First-principles data

## Au4In (100) surface (I4/m), 13.2 Å film
r2SCAN results
remark: doubtful: the cells may differ in a second way, such as a distortion that only some of them made, so their differences needn't come from the stated change
E_surf: 0.79 J m-2